Computed values

ZrSnS2Se2 (#8) was studied in rVV10, where its E_f equals -0.89 eV atom⁻¹.
Within r²SCAN, Ga5Al2P3Sb4 (#160) (biaxially strained by +1.5% in the (0001) plane) is found to have an ε⊥ (normal to the (0001) plane) of -0.662 %.